DFT results

DFT (LDA) gives wurtzite ZnO doped with 8.33% Cd on the cation sites ((0001) thin film under +1% biaxial strain, one quasirandom Zn44Cd4O48 supercell) (remark: not checked against measurements) a static dielectric constant perpendicular to c at fixed strain of 10.07 and a static dielectric tensor component ε33 at fixed strain of 10.84. DFT-PBEsol gives wurtzite Zn0.67Mg0.33O with Ga on 8.33% of the cation sites and compensating vacancies on 4.17% of the cation sites (stress-free, one quasi-random Zn26Mg16Ga4O48 cell) (remark: not checked against measurements) a static dielectric constant perpendicular to c at fixed strain of 8.12 and a static dielectric tensor component ε33 at fixed strain of 9.88.